Computed values

With DFT-r2SCAN, we obtain for an O atom (bonded to 1 Ga and 2 Zn; 3.51 Å from the defect) at an O vacancy holding one H (charge -1; as H on metal; the missing O was bonded to 1 In and 2 Zn; nearest metals Zn at 1.2 Å, In at 1.9 Å, Zn at 2.1 Å, Ga at 3.1 Å and Zn at 3.7 Å) in amorphous InGaZnO4 of low density (5.53 g/cm³) (remark: not checked against measurements; a learned potential made the glass; metals trap two of the electrons, and in HSE06 such forms are almost never as stable as charge +1; includes a lasting rearrangement of the glass; without the cell's charged background, about 0.2 eV higher per unit of positive charge; with the core hole its sign may differ) an O 1s BE shift (initial state only) vs. mean O BE of the defect-free film of -0.31 eV and an initial-state O 1s core-level shift (CLS) from the same atom's binding energy in the pristine structure of 0.14 eV.